{"compound": "an isolated pair of neutral Ne and S atoms", "system": "lowest electronic state found, head-on collision, by centre-of-mass energy", "method": "scalar-relativistic CCSD(T)", "remark": "not checked against measurements", "distance of closest approach (at 1 eV) [Å]": 2.079, "distance of closest approach (at 3 eV) [Å]": 1.669, "distance of closest approach (at 10 eV) [Å]": 1.275, "distance of closest approach (at 30 eV) [Å]": 1.016, "distance of closest approach (at 100 eV) [Å]": 0.774, "distance of closest approach (at 300 eV) [Å]": 0.577}
{"compound": "substrate-free ZrO2 film with a thickness of 6 cation layers, cut parallel to the (100) plane of the polar Pca21 crystal", "system": "polar axis c, 1×2 cell, bare, doped with 1 Si for Zr per 51 Å² cell, dopants in the middle layers", "method": "LDA on r2SCAN+rVV10 geometries", "remark": "not checked against measurements; includes the doped film's leaving its phase", "solution energy (taking up α-cristobalite and giving off monoclinic ZrO2) [eV per Si]": 0.022, "magnitude of the change on doping in the vacuum-level step [eV]": 0.03}